DFT results

According to LDA, the hcp copper (0001) surface (4.2 Å thick) (remark: doubtful) has a DOS within ~0.2 eV of EF of 0.338 states/eV per atom.